Calculations on Li2MgBr4 [Cmmm, no. 65] with r2SCAN meta-GGA yield a static k value of 9.8.
With r2SCAN+rVV10, we obtain for ScCoC2 [Amm2, no. 38] a DOS within ~0.4 eV of EF of 0.398 states/eV per atom.
With HSE06+D3(BJ), we obtain for CdI2-type vanadium(IV) telluride (under +6.75% shear between [1-100] and [11-20]) a net magnetization of 0.42 μ_B/atom.
Calculations on TiSn3S3Se5 [P3m1, no. 156] with rev-vdW-DF2 yield a computed energy band gap of 0.30 eV.
With Stillinger-Weber (force field), we obtain for Hg2SeTe [R3m] (+3% biaxial strain in the (11-20) plane) an average volume per atom of 31.7 A^3/atom.
With MACE-MPA-0+D3(BJ) (machine-learned potential), we obtain for kesterite CZGS (+3% biaxial (110) strain at constant perpendicular cell length) a strain-induced change in total energy of 18.28 meV per atom and a mean in-plane stress σ∥ (positive = tensile) of 4.972 GPa.
Calculations on ordered W0.5Mo0.5S1.75Se0.25 [P3m1, no. 156] with PET-OMAD-S+D3(BJ) (machine-learned potential) yield a stiffness matrix element C44 of 27.45 GPa and an isotropic Poisson ratio (VRH) of 0.232.
Calculations on ordered Sn0.8Ge0.2Te [I4, no. 79] (under +1.12% shear between [100] and [001]) with PET-OMat-S (machine-learned potential) yield a strain-induced change in total energy of -1.199 meV per atom and a shearing stress (τ) of -0.122 GPa.
With MS1, we obtain for ordered GaP0.25As0.25Sb0.5 [Pmm2, no. 25] a ΔHf of -0.22 eV/atom.
Calculations on Mo2PtAg [Pmm2, no. 25] with GGA-PBEsol yield an average volume per atom of 15.2 A^3/atom.
Calculations on Heusler FeCo2In [Fm-3m] with DFT-LDA yield a DOS within ~0.2 eV of EF of 0.476 states/eV per atom, an avg. Fermi velocity vF of 4.138 10⁵ m/s, a spin polarization near EF of -8.56 % and a maximum site-projected spin moment of 2.683 μ_B.
Calculations on ordered Zr0.5Ti0.5TaGe [I4mm, no. 107] with GAM yield a DOS within ~0.4 eV of EF of 0.539 states/eV per atom.
With PET-OMat-S+D3(BJ) (machine-learned potential), we obtain for Ca2HgO3 [R-3m, no. 166] a K0 of 87 GPa.
With HSE06 hybrid DFT, we obtain for LiSr2LaSe4 [P2/m] a ΔHf of -2.06 eV/atom.
Calculations on ordered Ga0.4Al0.6As0.6Sb0.4 [Imm2, no. 44] (biaxial ε∥ = +3%, (001) plane) with GGA-PBEsol yield a strain-induced change in total energy of 12.60 meV per atom and a mean in-plane stress σ∥ (positive = tensile) of 2.582 GPa.
Calculations on trigonal BaSi2 [P-3m1] (+1.5% biaxial strain in the (0001) plane, other dimensions held) with WC yield a DOS within ~0.2 eV of EF of 0.337 states/eV per atom and an avg. Fermi velocity vF of 5.521 10⁵ m/s.
With r2SCAN meta-GGA, we obtain for Ti4SnPN2 [P-6m2, no. 187] a cell parameter a of 3.135 Å, a lattice parameter c of 12.45 Å, a mass per unit volume of 5.785 g/cm^3 and an average nearest-neighbour interatomic distance of 2.264 Å.
Calculations on Na2In3Br5 [C2/m, no. 12] with PET-MAD-S 1.6 (machine-learned potential) yield an average volume per atom of 32.1 A^3/atom.
Calculations on ordered In2S0.5Se0.5 [C2/m, no. 12] with r2SCAN meta-GGA yield an average volume per atom of 26.5 A^3/atom.
With HSE06 hybrid DFT, we obtain for CdAlAsTe [R3m, no. 160] a computed Eg^dir of 1.081 eV.
Calculations on TiAuZn2 [P4/mmm, no. 123] with r2SCAN+SOC yield a DOS within ~0.2 eV of EF of 0.852 states/eV per atom and an avg. Fermi velocity vF of 3.730 10⁵ m/s.
Calculations on HfAlSi [P3_212, no. 153] with PET-OMat-S (machine-learned potential) (remark: doubtful: the cell is unstable against strain in DFT) yield a stiffness matrix element C11 of 157.1 GPa, a stiffness matrix element C12 of 77.44 GPa, a stiffness matrix element C13 of 72.63 GPa, a stiffness matrix element C33 of 203.9 GPa and a stiffness matrix element C44 of -12.19 GPa.
With GGA-PBEsol, we obtain for BaMg2P2O8 [R-3] a stiffness matrix element C13 of 37.09 GPa, a stiffness matrix element C33 of 69.36 GPa, a stiffness matrix element C44 of 46.52 GPa, an isotropic Poisson ratio (VRH) of 0.212, a longitudinal wave velocity of the polycrystalline aggregate of 5.958 km/s and an aggregate shear-wave velocity VS of 3.603 km/s.
With HSE06 hybrid DFT, we obtain for CuCd2AlS4 [I-4, no. 82] (lattice parameters set to CuHg2AlS4 values) an average nearest-neighbour interatomic distance of 2.351 Å and an average nearest-neighbor distance at the 4-coordinate Cd site of 2.550 Å.